According to DFT (r2SCAN), a nanosheet of CuCl₂ (-3% uniaxial strain in its plane, at right angles to a shortest lattice vector) has a calculated band gap of 0.80 eV.
At the PW91 level, Ti₂AlN₃ [No. 12] shows a calculated band gap of 0.00 eV.
At the PBEsol+D3(BJ) level, As₃N₅ [No. 44] (+2.4% biaxial strain in the (100) plane, other dimensions held) shows a calculated band gap of 0.87 eV.
At the DFT (PBEsol) level, GeZr4O10 [I4/mmm] (at 16 GPa) shows a calculated band gap of 0.42 eV.
At the HSE06@PBE level, PbIn₂O₄ [No. 40] (+2.25% shear strain between [001] and [010]) shows a calculated band gap of 3.60 eV.
According to DFT (PBEsol), hcp Fe [P63/mmc] (+3% uniaxial strain along [11-20], other dimensions held) (remark: doubtful) has a calculated band gap of 0.00 eV. When unstrained Fe (Im-3m) is measured, the band gap is 0 eV (a metal, no gap).
According to HSE06@PBE, CaSO₄ [No. 216] has a calculated band gap of 6.68 eV.
According to DFT (PBEsol), Cu₄GeP₁₀ [No. 160] has a calculated band gap of 0.00 eV.